Calculated properties

Bi2GeTe4 in R-3m
functional: AMSET without the carriers' screening of phonons (r²SCAN's bands fitted to HSE06's, with spin-orbit coupling)
share of polar phonons in the pure crystal's scattering of electrons at 900 K: 93 %
ratio of the best axis's peak power factor with electrons at 900 K by AMSET to the worst axis's at that doping: 1.6
peak power factor with electrons at 900 K by AMSET along the best axis: 24.3 μW/(cm K²)
conductivity with 10¹⁹ electrons per cm³ at 900 K by AMSET: 282 S/cm
mobility with 10¹⁹ electrons per cm³ at 900 K by AMSET: 49 cm²/(V s)

ilmenite-type NaBiO3
functional: AMSET without the carriers' screening of phonons (r²SCAN's bands fitted to HSE06's, with spin-orbit coupling)
share of polar phonons in the pure crystal's scattering of electrons at 900 K: 98 %
ratio of the best axis's peak power factor with electrons at 900 K by AMSET to the worst axis's at that doping: 1.6
peak power factor with electrons at 900 K by AMSET along the best axis: 2.8 μW/(cm K²)
conductivity with 10¹⁹ electrons per cm³ at 900 K by AMSET: 14 S/cm
mobility with 10¹⁹ electrons per cm³ at 900 K by AMSET: 8 cm²/(V s)

CdZn2Se3 in Cc
functional: AMSET without the carriers' screening of phonons (r²SCAN's bands fitted to HSE06's, with spin-orbit coupling)
share of polar phonons in the pure crystal's scattering of electrons at 900 K: 95 %
ratio of the best axis's peak power factor with electrons at 900 K by AMSET to the worst axis's at that doping: 1.0
peak power factor with electrons at 900 K by AMSET along the best axis: 4.9 μW/(cm K²)
conductivity with 10¹⁹ electrons per cm³ at 900 K by AMSET: 122 S/cm
mobility with 10¹⁹ electrons per cm³ at 900 K by AMSET: 76 cm²/(V s)

Cu2InAlS4 in I-4
functional: AMSET without the carriers' screening of phonons (r²SCAN's bands fitted to HSE06's, with spin-orbit coupling)
share of polar phonons in the pure crystal's scattering of electrons at 900 K: 93 %
ratio of the best axis's peak power factor with electrons at 900 K by AMSET to the worst axis's at that doping: 1.2
peak power factor with electrons at 900 K by AMSET along the best axis: 6.7 μW/(cm K²)
conductivity with 10¹⁹ electrons per cm³ at 900 K by AMSET: 78 S/cm
mobility with 10¹⁹ electrons per cm³ at 900 K by AMSET: 49 cm²/(V s)

K2UO4 in I4/mmm
functional: AMSET without the carriers' screening of phonons (r²SCAN's bands fitted to HSE06's, with spin-orbit coupling)
share of polar phonons in the pure crystal's scattering of electrons at 900 K: 99 %
ratio of the best axis's peak power factor with electrons at 900 K by AMSET to the worst axis's at that doping: 1000
peak power factor with electrons at 900 K by AMSET along the best axis: 1.8 μW/(cm K²)
conductivity with 10¹⁹ electrons per cm³ at 900 K by AMSET: 1 S/cm
mobility with 10¹⁹ electrons per cm³ at 900 K by AMSET: 0.0 cm²/(V s)

zinc blende CdSe in F-43m
functional: AMSET without the carriers' screening of phonons (r²SCAN's bands fitted to HSE06's, with spin-orbit coupling)
share of polar phonons in the pure crystal's scattering of electrons at 900 K: 95 %
ratio of the best axis's peak power factor with electrons at 900 K by AMSET to the worst axis's at that doping: 1.0
peak power factor with electrons at 900 K by AMSET along the best axis: 4.6 μW/(cm K²)
conductivity with 10¹⁹ electrons per cm³ at 900 K by AMSET: 132 S/cm
mobility with 10¹⁹ electrons per cm³ at 900 K by AMSET: 83 cm²/(V s)

ZnAl2O4 spinel
functional: AMSET without the carriers' screening of phonons (r²SCAN's bands fitted to HSE06's, with spin-orbit coupling)
share of polar phonons in the pure crystal's scattering of electrons at 900 K: 98 %
ratio of the best axis's peak power factor with electrons at 900 K by AMSET to the worst axis's at that doping: 1.0
peak power factor with electrons at 900 K by AMSET along the best axis: 2.3 μW/(cm K²)
conductivity with 10¹⁹ electrons per cm³ at 900 K by AMSET: 18 S/cm
mobility with 10¹⁹ electrons per cm³ at 900 K by AMSET: 11 cm²/(V s)

LaBiO4 in C2/c
functional: AMSET without the carriers' screening of phonons (r²SCAN's bands fitted to HSE06's, with spin-orbit coupling)
share of polar phonons in the pure crystal's scattering of electrons at 900 K: 99 %
ratio of the best axis's peak power factor with electrons at 900 K by AMSET to the worst axis's at that doping: 1.8
peak power factor with electrons at 900 K by AMSET along the best axis: 3.1 μW/(cm K²)
conductivity with 10¹⁹ electrons per cm³ at 900 K by AMSET: 11 S/cm
mobility with 10¹⁹ electrons per cm³ at 900 K by AMSET: 7 cm²/(V s)

NaMg4P3 in R-3m
functional: AMSET without the carriers' screening of phonons (r²SCAN's bands fitted to HSE06's, with spin-orbit coupling)
share of polar phonons in the pure crystal's scattering of electrons at 900 K: 92 %
ratio of the best axis's peak power factor with electrons at 900 K by AMSET to the worst axis's at that doping: 53.0
peak power factor with electrons at 900 K by AMSET along the best axis: 22.5 μW/(cm K²)
conductivity with 10¹⁹ electrons per cm³ at 900 K by AMSET: 17 S/cm
mobility with 10¹⁹ electrons per cm³ at 900 K by AMSET: 10 cm²/(V s)

ordered ZnSe0.25S0.75 in R3m
functional: AMSET without the carriers' screening of phonons (r²SCAN's bands fitted to HSE06's, with spin-orbit coupling)
share of polar phonons in the pure crystal's scattering of electrons at 900 K: 95 %
ratio of the best axis's peak power factor with electrons at 900 K by AMSET to the worst axis's at that doping: 1.0
peak power factor with electrons at 900 K by AMSET along the best axis: 4.6 μW/(cm K²)
conductivity with 10¹⁹ electrons per cm³ at 900 K by AMSET: 70 S/cm
mobility with 10¹⁹ electrons per cm³ at 900 K by AMSET: 43 cm²/(V s)

SrBiO3 in R3
functional: AMSET without the carriers' screening of phonons (r²SCAN's bands fitted to HSE06's, with spin-orbit coupling)
share of polar phonons in the pure crystal's scattering of electrons at 900 K: 86 %
ratio of the best axis's peak power factor with electrons at 900 K by AMSET to the worst axis's at that doping: 1.1
peak power factor with electrons at 900 K by AMSET along the best axis: 0.4 μW/(cm K²)
conductivity with 10¹⁹ electrons per cm³ at 900 K by AMSET: 0.00 S/cm
mobility with 10¹⁹ electrons per cm³ at 900 K by AMSET: 0.0 cm²/(V s)

Be2SnGeAs4 in I-4, temperature: 900, carriers: electrons, doping: 19
functional: r2SCAN
share of polar phonons in the pure crystal's scattering of electrons at 900 K: 89 %
rate at which polar phonons scatter electrons in the pure crystal at 900 K: 39.7 per ps
conductivity with 10¹⁹ electrons per cm³ at 900 K by AMSET: 100 S/cm
electrons' deformation potential: 1.8 eV
electronic permittivity, as AMSET was given it: 11.4
static permittivity, as AMSET was given it: 12.8

ZrGeO4 in I4_1/a
functional: AMSET without the carriers' screening of phonons (r²SCAN's bands fitted to HSE06's, with spin-orbit coupling)
share of polar phonons in the pure crystal's scattering of electrons at 900 K: 97 %
ratio of the best axis's peak power factor with electrons at 900 K by AMSET to the worst axis's at that doping: 2.1
peak power factor with electrons at 900 K by AMSET along the best axis: 7.8 μW/(cm K²)
conductivity with 10¹⁹ electrons per cm³ at 900 K by AMSET: 4 S/cm
mobility with 10¹⁹ electrons per cm³ at 900 K by AMSET: 2 cm²/(V s)

Ag2MgGeTe4 in I-4, temperature: 900, bands: hse06, carriers: electrons, doping: 19
functional: AMSET without the carriers' screening of phonons (r²SCAN's bands fitted to HSE06's, with spin-orbit coupling)
share of polar phonons in the pure crystal's scattering of electrons at 900 K: 82 %
rate at which polar phonons scatter electrons in the pure crystal at 900 K: 80.8 per ps
conductivity with 10¹⁹ electrons per cm³ at 900 K by AMSET: 47 S/cm
Seebeck coefficient with 10¹⁹ electrons per cm³ at 900 K by AMSET: -367 μV/K

AgMg2GaSe4 in I-42m
functional: AMSET without the carriers' screening of phonons (r²SCAN's bands fitted to HSE06's, with spin-orbit coupling)
share of polar phonons in the pure crystal's scattering of electrons at 900 K: 95 %
ratio of the best axis's peak power factor with electrons at 900 K by AMSET to the worst axis's at that doping: 1.1
peak power factor with electrons at 900 K by AMSET along the best axis: 4.9 μW/(cm K²)
conductivity with 10¹⁹ electrons per cm³ at 900 K by AMSET: 80 S/cm
mobility with 10¹⁹ electrons per cm³ at 900 K by AMSET: 50 cm²/(V s)

Cu3Mg2SbO6 in R-3c
functional: AMSET without the carriers' screening of phonons (r²SCAN's bands fitted to HSE06's, with spin-orbit coupling)
share of polar phonons in the pure crystal's scattering of electrons at 900 K: 94 %
ratio of the best axis's peak power factor with electrons at 900 K by AMSET to the worst axis's at that doping: 1.2
peak power factor with electrons at 900 K by AMSET along the best axis: 5.4 μW/(cm K²)
conductivity with 10¹⁹ electrons per cm³ at 900 K by AMSET: 16 S/cm
mobility with 10¹⁹ electrons per cm³ at 900 K by AMSET: 10 cm²/(V s)

CdI2-type SiS2
functional: AMSET without the carriers' screening of phonons (r²SCAN's bands fitted to HSE06's, with spin-orbit coupling)
share of polar phonons in the pure crystal's scattering of electrons at 900 K: 80 %
ratio of the best axis's peak power factor with electrons at 900 K by AMSET to the worst axis's at that doping: 19.4
peak power factor with electrons at 900 K by AMSET along the best axis: 47.2 μW/(cm K²)
conductivity with 10¹⁹ electrons per cm³ at 900 K by AMSET: 28 S/cm
mobility with 10¹⁹ electrons per cm³ at 900 K by AMSET: 18 cm²/(V s)

CaAl2Sb2O7 in R32
functional: AMSET without the carriers' screening of phonons (r²SCAN's bands fitted to HSE06's, with spin-orbit coupling)
share of polar phonons in the pure crystal's scattering of electrons at 900 K: 96 %
ratio of the best axis's peak power factor with electrons at 900 K by AMSET to the worst axis's at that doping: 60.7
peak power factor with electrons at 900 K by AMSET along the best axis: 7.0 μW/(cm K²)
conductivity with 10¹⁹ electrons per cm³ at 900 K by AMSET: 4 S/cm
mobility with 10¹⁹ electrons per cm³ at 900 K by AMSET: 2 cm²/(V s)

Be4Te3Se in P-4m2
functional: AMSET without the carriers' screening of phonons (r²SCAN's bands fitted to HSE06's, with spin-orbit coupling)
share of polar phonons in the pure crystal's scattering of electrons at 900 K: 87 %
ratio of the best axis's peak power factor with electrons at 900 K by AMSET to the worst axis's at that doping: 1.1
peak power factor with electrons at 900 K by AMSET along the best axis: 28.2 μW/(cm K²)
conductivity with 10¹⁹ electrons per cm³ at 900 K by AMSET: 53 S/cm
mobility with 10¹⁹ electrons per cm³ at 900 K by AMSET: 33 cm²/(V s)

Be2PbGeAs4 in I-4
functional: AMSET without the carriers' screening of phonons (r²SCAN's bands fitted to HSE06's, with spin-orbit coupling)
share of polar phonons in the pure crystal's scattering of electrons at 900 K: 98 %
ratio of the best axis's peak power factor with electrons at 900 K by AMSET to the worst axis's at that doping: 5.0
peak power factor with electrons at 900 K by AMSET along the best axis: 42.2 μW/(cm K²)
conductivity with 10¹⁹ electrons per cm³ at 900 K by AMSET: 219 S/cm
mobility with 10¹⁹ electrons per cm³ at 900 K by AMSET: 118 cm²/(V s)

MgCd2S3 in Imm2
functional: AMSET without the carriers' screening of phonons (r²SCAN's bands fitted to HSE06's, with spin-orbit coupling)
share of polar phonons in the pure crystal's scattering of electrons at 900 K: 95 %
ratio of the best axis's peak power factor with electrons at 900 K by AMSET to the worst axis's at that doping: 1.0
peak power factor with electrons at 900 K by AMSET along the best axis: 3.9 μW/(cm K²)
conductivity with 10¹⁹ electrons per cm³ at 900 K by AMSET: 45 S/cm
mobility with 10¹⁹ electrons per cm³ at 900 K by AMSET: 28 cm²/(V s)

Mg3Se2S in Cc
functional: AMSET without the carriers' screening of phonons (r²SCAN's bands fitted to HSE06's, with spin-orbit coupling)
share of polar phonons in the pure crystal's scattering of electrons at 900 K: 96 %
ratio of the best axis's peak power factor with electrons at 900 K by AMSET to the worst axis's at that doping: 1.2
peak power factor with electrons at 900 K by AMSET along the best axis: 4.7 μW/(cm K²)
conductivity with 10¹⁹ electrons per cm³ at 900 K by AMSET: 42 S/cm
mobility with 10¹⁹ electrons per cm³ at 900 K by AMSET: 26 cm²/(V s)

ordered MgSe0.8S0.2 in Immm
functional: AMSET without the carriers' screening of phonons (r²SCAN's bands fitted to HSE06's, with spin-orbit coupling)
share of polar phonons in the pure crystal's scattering of electrons at 900 K: 99 %
ratio of the best axis's peak power factor with electrons at 900 K by AMSET to the worst axis's at that doping: 1.5
peak power factor with electrons at 900 K by AMSET along the best axis: 9.7 μW/(cm K²)
conductivity with 10¹⁹ electrons per cm³ at 900 K by AMSET: 22 S/cm
mobility with 10¹⁹ electrons per cm³ at 900 K by AMSET: 14 cm²/(V s)

Ga4SnSb2Te in I-42m, temperature: 900, carriers: electrons, doping: 19
functional: r2SCAN
share of polar phonons in the pure crystal's scattering of electrons at 900 K: 71 %
rate at which polar phonons scatter electrons in the pure crystal at 900 K: 14.3 per ps
electrons' deformation potential: 8.0 eV
electronic permittivity, as AMSET was given it: 16.1
static permittivity, as AMSET was given it: 18.1